Computed values

| compound | space group | system | functional | remark | result |
|---|---|---|---|---|---|
| Pt2GaBi | Pmmn | -1% biaxial strain in the (001) plane | PET-OMat-S (machine-learned potential) | - | elastic strain energy 1.738 meV atom⁻¹; mean in-plane stress σ∥ (positive = tensile) -1.350 GPa |
| Mg2ZnO3 | I4/mmm, no. 139 | +0.8% uniaxial strain parallel to [100] | rigid-ion Morse (force field) | - | elastic strain energy 0.495 meV atom⁻¹; axial stress under uniaxial loading (tensile positive) 2.087 GPa |
| luzonite-type In3GaAs4 | P-43m | -1.5% uniaxial strain along [110] | PET-OMAD-S (machine-learned potential) | - | elastic strain energy 1.427 meV atom⁻¹; axial stress under uniaxial loading (tensile positive) -1.123 GPa |
| ordered Sn0.5Ge2.5N4 | R-3m, no. 166 | +1% uniaxial strain parallel to [1-100] | PBE | - | elastic strain energy 1.110 meV atom⁻¹; axial stress under uniaxial loading (tensile positive) 3.450 GPa |
| GeSi2O6 | C222, no. 21 | +1% uniaxial strain parallel to [001] | MACE-MPA-0 (machine-learned potential) | - | elastic strain energy 0.381 meV atom⁻¹; axial stress under uniaxial loading (tensile positive) 0.826 GPa |
| tetragonal WO3 | P4/nmm, no. 129 | (100) in-plane biaxial strain of -0.5% | PBEsol | - | elastic strain energy 0.693 meV atom⁻¹; mean in-plane stress σ∥ (positive = tensile) -1.348 GPa |
| Mn2FeCo | Immm, no. 71 | (001) in-plane biaxial strain of +0.8% | MEAM (force field) | - | elastic strain energy 1.424 meV atom⁻¹; mean in-plane stress σ∥ (positive = tensile) 2.384 GPa |
| NiPS3 | - | two-dimensional crystal, in-plane εxx = εyy = +4.5% | PET-OMAD-S (machine-learned potential) | - | elastic strain energy 37.43 meV atom⁻¹; average in-plane stress (tensile positive) 4.343 N/m |
| SnHgSeTe | Pm, no. 6 | (100) in-plane biaxial strain of +1.6% | rVV10 | - | elastic strain energy 2.207 meV atom⁻¹; mean in-plane stress σ∥ (positive = tensile) 0.762 GPa |
| TaNb2VO10 | Pm, no. 6 | -1.5% uniaxial strain parallel to [100] | PBE+D3(BJ) | - | elastic strain energy 1.505 meV atom⁻¹; axial stress under uniaxial loading (tensile positive) -2.544 GPa |
| CuAlAsBr | I212121, no. 24 | (001) in-plane biaxial strain of -1.6% | PET-OMAD-S (machine-learned potential) | - | elastic strain energy 1.940 meV atom⁻¹; mean in-plane stress σ∥ (positive = tensile) -0.820 GPa |
| Ba2SrTi3O9 | Pm, no. 6 | under biaxial strain of +2.4% in the (001) plane, other dimensions fixed | rigid-ion Morse (force field) | doubtful | elastic strain energy 15.20 meV atom⁻¹; mean in-plane stress σ∥ (positive = tensile) 7.559 GPa |
| ordered In0.5Ga0.5S | P-6m2, no. 187 | (0001) in-plane biaxial strain of +3% | MACE-MPA-0+D3(BJ) (machine-learned potential) | - | elastic strain energy 13.80 meV atom⁻¹; mean in-plane stress σ∥ (positive = tensile) 2.851 GPa |
| InGaSSe | - | two-dimensional crystal, in-plane εxx = εyy = +1% | PET-OMat-S (machine-learned potential) | - | elastic strain energy 1.462 meV atom⁻¹; average in-plane stress (tensile positive) 0.709 N/m |
| Pt4TiSi3 | Pm | -2.4% biaxial strain in the (010) plane | MACE-MPA-0 (machine-learned potential) | - | elastic strain energy 5.135 meV atom⁻¹; mean in-plane stress σ∥ (positive = tensile) -2.303 GPa |
| Ta2W2Mo3 | C2/m | -2.4% biaxial strain in the (001) plane | PET-OMat-S (machine-learned potential) | - | elastic strain energy 20.79 meV atom⁻¹; mean in-plane stress σ∥ (positive = tensile) -8.778 GPa |
| CuGaTi2O6 | R3, no. 146 | +1.6% uniaxial strain parallel to [1-100] | SevenNet-0 (machine-learned potential) | - | elastic strain energy 1.460 meV atom⁻¹; axial stress under uniaxial loading (tensile positive) 2.750 GPa |
| NbMo3S8 | Imm2 | -2.4% uniaxial strain along [100] | LDA | - | elastic strain energy 7.204 meV atom⁻¹; axial stress under uniaxial loading (tensile positive) -5.659 GPa |
| beta-Mn2V2O7 | - | +3% axial strain along [100] at fixed cross-section | SevenNet-0 (machine-learned potential) | - | elastic strain energy 3.441 meV atom⁻¹; axial stress under uniaxial loading (tensile positive) 2.642 GPa |
| ordered GaP0.875Sb0.125 | Cm, no. 8 | +3% uniaxial strain parallel to [010] | PET-OMat-S (machine-learned potential) | - | elastic strain energy 6.442 meV atom⁻¹; axial stress under uniaxial loading (tensile positive) 3.073 GPa |
| Zr2CN | P4/mmm, no. 123 | (001) in-plane biaxial strain of +2.4% | SevenNet-l3i5 (machine-learned potential) | - | elastic strain energy 20.59 meV atom⁻¹; mean in-plane stress σ∥ (positive = tensile) 10.14 GPa |
| Be4La2YScO10 | P1 | -3% uniaxial strain along [001], other dimensions held | PET-OMat-S (machine-learned potential) | - | elastic strain energy 4.957 meV atom⁻¹; axial stress under uniaxial loading (tensile positive) -4.704 GPa |
| Mn3NiN | Pm-3m, no. 221 | +1.5% uniaxial strain parallel to [001] | SevenNet-l3i5 (machine-learned potential) | - | elastic strain energy 0.633 meV atom⁻¹; axial stress under uniaxial loading (tensile positive) 1.006 GPa |
| MgPd6Au | P4/mmm, no. 123 | (110) in-plane biaxial strain of +1.5% | EAM (force field) | - | elastic strain energy 4.221 meV atom⁻¹; mean in-plane stress σ∥ (positive = tensile) 2.861 GPa |
| NaCl | - | -1% uniaxial strain parallel to [001] | PBEsol | - | elastic strain energy 0.554 meV atom⁻¹; axial stress under uniaxial loading (tensile positive) -0.567 GPa |
| CuCo2O2S2 | Imma, no. 74 | +0.5% uniaxial strain parallel to [001] | PBEsol | - | elastic strain energy 0.071 meV atom⁻¹; axial stress under uniaxial loading (tensile positive) 0.485 GPa |
| FeCo2NiB4 | Pm, no. 6 | (010) in-plane biaxial strain of +1% | PET-OMat-S (machine-learned potential) | - | elastic strain energy 1.470 meV atom⁻¹; mean in-plane stress σ∥ (positive = tensile) 3.124 GPa |
| Co4GeSi3 | R3 | +1% biaxial strain in the (0001) plane | PBEsol | - | elastic strain energy 2.741 meV atom⁻¹; mean in-plane stress σ∥ (positive = tensile) 4.018 GPa |
| ordered In0.5Ga0.5Te | I4/mcm, no. 140 | under biaxial strain of +3.6% in the (001) plane, other dimensions fixed | CHGNet 0.3.0 (machine-learned potential) | - | elastic strain energy 6.607 meV atom⁻¹; mean in-plane stress σ∥ (positive = tensile) 1.239 GPa |
| TiWCN | P3m1, no. 156 | -2% uniaxial strain parallel to [0001] | PET-OMat-S (machine-learned potential) | - | elastic strain energy 9.498 meV atom⁻¹; axial stress under uniaxial loading (tensile positive) -14.92 GPa |
| ScZnAlO4 | R3m, no. 160 | (0001) in-plane biaxial strain of -2.4% | PET-OMat-S (machine-learned potential) | - | elastic strain energy 12.44 meV atom⁻¹; mean in-plane stress σ∥ (positive = tensile) -7.769 GPa |
| PbSnBr2I2 | Pm | +0.8% biaxial strain in the (001) plane | rev-vdW-DF2 | - | elastic strain energy 0.392 meV atom⁻¹; mean in-plane stress σ∥ (positive = tensile) 0.222 GPa |